Calculations on Zr migration by the interstitial mechanism in TiO2 [P42/mnm] (rutile, charge +4) with DFT-HSE06 (remark: In r2SCAN a form with the displaced host atom further from the guest, or the host further rearranged, lies up to 0.5 eV below the lowest compact form) yield an Em along [0 0 1] of 1.44 eV. With DFT-r2SCAN, we obtain for Zr migration by the interstitial mechanism in Y3Al5O12 [Ia-3d] (garnet, charge +2) (remark: At the highest saddle the closed shell isn't the lowest electronic state; If the spin changes on the way, to 2 unpaired electrons, the barrier in r2SCAN could be as low as 1.94 eV; If the spin changes on the way, to 2 unpaired electrons, the barrier in HSE06 could be as low as 2.12 eV) an E_mig for 3D diffusion of 2.19 eV. Calculations on V_N-mediated O_N diffusion in wurtzite aluminum nitride (q=+2) with RPA+ on r²SCAN's orbitals (remark: The guest and the vacancy have formal charges of one sign, so they may repel, and be kept together only by the definition; this method missed its lab check) yield a (0 0 1) in-plane migration barrier of 4.59 eV. With DFT-HSE06, we obtain for Pt interstitial migration in zinc-blende gallium arsenide (q=0) a barrier to long-range migration in 3D of 0.53 eV. Calculations on W interstitial migration in 4H-silicon carbide (q=0) with DFT-r2SCAN (remark: this method missed its lab check) yield a (0 0 1) in-plane migration barrier of 2.94 eV. With DFT-r2SCAN, we obtain for O interstitial migration in hexagonal boron nitride (q=-2) (remark: this method missed its lab check) a (0 0 1) in-plane migration barrier of 0.25 eV. Calculations on In interstitial migration in polar orthorhombic hafnium oxide (q=+1) with RPA+ on HSE06's orbitals (remark: this method missed its lab check) yield an Em along [0 0 1] of 1.40 eV. Calculations on Ga migration by the interstitial mechanism in CaF2 [Fm-3m] (fluorite-type, charge +1) with DFT-HSE06 yield an E_mig for 3D diffusion of 1.70 eV. Calculations on Sn interstitial migration in corundum alumina (q=0) with CCSD(T) embedded in RPA+ (remark: In r2SCAN a form with the displaced host atom further from the guest, or the host further rearranged, lies up to 0.4 eV below the lowest compact form; this method missed its lab check) yield a barrier to long-range migration in 3D of 2.16 eV. Calculations on vacancy-mediated Sr self-diffusion in strontium fluorapatite (Sr₅(PO₄)₃F) (ion charge: 2, path: the easiest) with HSE06 on a learned potential's paths yield a migration energy of 1.70 eV. Calculations on Mg interstitial migration in ordered ferroelectric HZO (q=+2) with RPA+ on r²SCAN's orbitals (remark: this method missed its lab check) yield an Em along [1 0 0] of 2.33 eV. Calculations on Si interstitial migration in wurtzite gallium nitride (q=+4) with DFT-r2SCAN (remark: In r2SCAN another form that isn't compact lies up to 0.1 eV below the one that the barrier counts from; this method missed its lab check) yield a (0 0 1) in-plane migration barrier of 1.90 eV.